| formula | space group | case | functional | result |
|---|---|---|---|---|
| tetragonal BaGa$_3$Al | I4mm, #107 | - | r²SCAN | frequency of the lowest Γ-point optical mode (negative values denote imaginary frequencies) 65.21 cm-1 |
| rhombohedral GdScO$_2$ | R$\bar{3}$m, #166 | at 12 GPa | PBEsol | net magnetic moment μ 1.75 μB per atom |